Calculated properties

compound  space group  functional  result
Nb-Pd-In compound NbPd14In  #123  r2SCAN meta-GGA  states at the Fermi level per eV per atom of its element (Nb 4d) 0.85; states at the Fermi level per eV per atom of its element (Pd 4d) 0.76; states at the Fermi level per eV per atom of its element (In 5s) 0.097; states at the Fermi level per eV per atom of its element (In 5p) 0.36
Ba5Bi2AsO  #36  r²SCAN+rVV10  states at the Fermi level per eV per atom of its element (Ba 5d) 0.10; states at the Fermi level per eV per atom of its element (Bi 6s) 0.004; states at the Fermi level per eV per atom of its element (Bi 6p) 0.68; states at the Fermi level per eV per atom of its element (As 4s) 0.001; states at the Fermi level per eV per atom of its element (As 4p) 0.23; states at the Fermi level per eV per atom of its element (O 2p) 0.006
Ca2FePt3Ge4  P-4m2  r2SCAN meta-GGA  states at the Fermi level per eV per atom of its element (Ca 3d) 0.23; states at the Fermi level per eV per atom of its element (Fe 3d) 1.01; states at the Fermi level per eV per atom of its element (Pt 5d) 0.26; states at the Fermi level per eV per atom of its element (Ge 4s) 0.060; states at the Fermi level per eV per atom of its element (Ge 4p) 0.30
Bi4Mg(P2O7)4  #1  r2SCAN meta-GGA  states at the Fermi level per eV per atom of its element (Bi 6s) 0.37; states at the Fermi level per eV per atom of its element (Bi 6p) 0.031; states at the Fermi level per eV per atom of its element (P 3p) 0.012; states at the Fermi level per eV per atom of its element (O 2p) 0.23
La-Ag-In compound La2Ag4In5  #71  r2SCAN meta-GGA  states at the Fermi level per eV per atom of its element (La 5d) 0.71; states at the Fermi level per eV per atom of its element (La 4f) 0.10; states at the Fermi level per eV per atom of its element (Ag 4d) 0.045; states at the Fermi level per eV per atom of its element (In 5s) 0.061; states at the Fermi level per eV per atom of its element (In 5p) 0.36
Zr2Rh4Pd2B (zirconium rhodium palladium boride)  #139  r2SCAN meta-GGA  states at the Fermi level per eV per atom of its element (Zr 4d) 0.12; states at the Fermi level per eV per atom of its element (Rh 4d) 0.71; states at the Fermi level per eV per atom of its element (Pd 4d) 0.44; states at the Fermi level per eV per atom of its element (B 2p) 0.077
Co3FeSe4 (cobalt iron selenide)  #8  r2SCAN meta-GGA  states at the Fermi level per eV per atom of its element (Co 3d) 0.18; states at the Fermi level per eV per atom of its element (Fe 3d) 0.020; states at the Fermi level per eV per atom of its element (Se 4p) 0.029
Ti-Fe-Ni compound Ti6FeNi  #139  r2SCAN meta-GGA  states at the Fermi level per eV per atom of its element (Ti 3d) 0.94; states at the Fermi level per eV per atom of its element (Fe 3d) 0.40; states at the Fermi level per eV per atom of its element (Ni 3d) 0.48
NbC  P63/mmc  r2SCAN meta-GGA  states at the Fermi level per eV per atom of its element (Nb 4d) 0.55; states at the Fermi level per eV per atom of its element (C 2p) 0.17
Sr-Y-Sn compound Sr3YSn12  #123  r2SCAN meta-GGA  states at the Fermi level per eV per atom of its element (Sr 4d) 0.26; states at the Fermi level per eV per atom of its element (Y 4d) 0.50; states at the Fermi level per eV per atom of its element (Sn 5s) 0.049; states at the Fermi level per eV per atom of its element (Sn 5p) 0.36
Sn2GeSe3  #71  r²SCAN+rVV10  states at the Fermi level per eV per atom of its element (Sn 5s) 0.004; states at the Fermi level per eV per atom of its element (Sn 5p) 0.015; states at the Fermi level per eV per atom of its element (Ge 4s) 0.003; states at the Fermi level per eV per atom of its element (Ge 4p) 0.026; states at the Fermi level per eV per atom of its element (Se 4p) 0.006
La-Mg-Ni-In compound La2Mg3Ni2In  #8  r2SCAN meta-GGA  states at the Fermi level per eV per atom of its element (La 5d) 0.68; states at the Fermi level per eV per atom of its element (La 4f) 0.069; states at the Fermi level per eV per atom of its element (Ni 3d) 0.30; states at the Fermi level per eV per atom of its element (In 5s) 0.022; states at the Fermi level per eV per atom of its element (In 5p) 0.45